{"compound": "K9Te3H2F", "space_group": "P-3m1, trigonal", "method": "WC", "theoretical widest DOS gap near the Fermi level E_F [eV]": 3.043, "theoretical HOMO-LUMO gap [eV]": 3.043}
{"compound": "CoNiSi4 (11-20) surface", "space_group": "R-3m, rhombohedral", "system": "slab thickness = 5.7 Å", "method": "revPBE", "remark": "doubtful", "density of states within about 0.2 eV of the Fermi energy [states/eV per atom]": 0.603}
{"compound": "sudovikovite (PtSe2)", "system": "2D sheet, 2-layer-thick film", "method": "rVV10", "electron affinity χ [eV]": 4.84}
{"compound": "InS", "space_group": "P6_3/mmc, hexagonal", "system": "2D sheet, 2-layer-thick film", "method": "DFT-LDA", "theoretical energy band gap [eV]": 1.28, "measured": "bulk InS (orthorhombic, Pnnm): band gap = 1.9 eV"}
{"compound": "In3Ga3Se2STe3", "system": "2D sheet", "method": "PET-OMAD-S (machine-learned potential)", "formation enthalpy [eV per atom]": -0.33}
{"compound": "AgO4I", "space_group": "I-42m", "method": "r2SCAN+D3(BJ)", "theoretical widest DOS gap near the Fermi level E_F [eV]": 1.690, "theoretical HOMO-LUMO gap [eV]": 0.452, "measured": "AgO4I (I41/a): band gap = 1.69 eV (direct)"}
{"compound": "InGaSb2", "space_group": "P3m1", "system": "(11-20) surface, 4.5 Å film", "method": "DFT (PBEsol)", "average nearest-neighbor distance [Å]": 2.649, "film thickness t from the outermost nuclear positions [Å]": 3.028, "separation of the closest pair of atoms [Å]": 2.604}
{"compound": "MoReS3Te", "space_group": "P3m1, trigonal", "method": "PBE+D3(BJ)", "density of states within about 0.4 eV of the Fermi energy [states/eV per atom]": 0.318}
{"compound": "HfZrSn2S8", "space_group": "C222, orthorhombic", "method": "HSE06@PBE", "theoretical energy band gap [eV]": 1.69}
{"compound": "Y2O2BrCl", "space_group": "P4mm, tetragonal", "method": "PBE0@PBE", "theoretical energy band gap [eV]": 6.88}
{"compound": "SiGe3", "space_group": "Cmcm, orthorhombic", "method": "r2SCAN meta-GGA", "mean atomic volume [Å³ per atom]": 22.0}
{"compound": "Y2HfB6", "space_group": "R-3m, rhombohedral", "method": "PET-OMAD-S (machine-learned potential)", "transverse sound velocity v_t of the polycrystalline aggregate [km s⁻¹]": 4.924, "θ_D from the mean sound velocity [K]": 722.1}
{"compound": "Ni", "space_group": "Fm-3m", "system": "(110) surface, 7.3 Å film", "method": "DFT (PBEsol)", "E_vac − E_F [eV]": 4.59, "measured": "work function = 5.04 eV (fcc, single crystal, (110) face, photoemission)"}
{"compound": "Ge4STe3", "space_group": "Pm", "system": "As substituting for Te (site 2 of 3), 8.33% As", "method": "DFT (PBEsol)", "unit-cell parameter a [Å]": 4.160, "b lattice parameter [Å]": 4.033, "c-axis lattice parameter [Å]": 11.64, "average distance from the impurity site to the 6 nearest atoms [Å]": 2.726, "lattice volume change on a per-atom basis [%]": -2.072}
{"compound": "Hf4Zr3ScSi4Ge4", "space_group": "Cm", "method": "DFT (PBEsol)", "density [g/cm³]": 8.508, "average nearest-neighbor distance [Å]": 2.613, "unit-cell parameter a [Å]": 10.59, "b lattice parameter [Å]": 7.593, "c-axis lattice parameter [Å]": 6.971, "interaxial angle β in the conventional cell [deg]": 90.09}
{"compound": "GaAlN2 (11-20) surface", "space_group": "P3m1, trigonal", "system": "slab thickness = 7.9 Å", "method": "DFT (PBE)", "surface formation energy [J m-2]": 1.91}
{"compound": "Al", "system": "slab model of the (111) surface, thickness ~12 Å, In replacing the outermost Al atoms", "method": "DFT-LDA", "density of states within about 0.2 eV of the Fermi energy [states/eV per atom]": 0.460}
{"compound": "TaWMoS6", "space_group": "Cm, monoclinic", "system": "2D sheet, 2-layer-thick film", "method": "r2SCAN+rVV10", "theoretical energy band gap [eV]": 0.00}
{"compound": "NbWS3Se", "space_group": "P3m1, trigonal", "method": "r2SCAN+D3(BJ)+SOC", "remark": "doubtful", "density of states within about 0.4 eV of the Fermi energy [states/eV per atom]": 0.376}
{"compound": "W", "space_group": "Im-3m", "system": "neutral H interstitial, 32-atom cell", "method": "DFT (PBE)", "largest displacement magnitude among host-lattice atoms [Å]": 0.065}
{"compound": "CoNi2 (100) surface", "space_group": "C2/m, monoclinic", "system": "slab thickness = 6.0 Å", "method": "DFT (PBEsol)", "theoretical energy band gap [eV]": 0.00}
{"compound": "CrNbS4", "system": "2D sheet", "method": "DFT (PBEsol)", "total magnetic moment per atom [μB/atom]": 0.38}
{"compound": "In2GaAs3 (100) surface", "space_group": "I-4m2, tetragonal", "system": "slab thickness = 4.2 Å", "method": "DFT (PBEsol)", "electron affinity χ [eV]": 3.94}
{"compound": "CsRbPb2Cl3IBr2", "space_group": "Pmm2", "method": "MACE-MPA-0 (machine-learned potential)", "remark": "doubtful: the cell and its end members may not have kept one structure", "excess enthalpy over a mechanical mixture of Pmm2 Cs2Pb2Cl3IBr2 and Pmm2 Rb2Pb2Cl3IBr2 [meV atom⁻¹]": 0.083}